Q: What does r2SCAN meta-GGA give for Cl replacing Ni at a (011) twin boundary in NiSi (MnP-type) (1.51 solutes per nm² of boundary) (remark: not checked against measurements)?
A: The energy of segregation from the same kind of site in bulk NiSi to the most stable site (negative if bound) is -0.72 eV.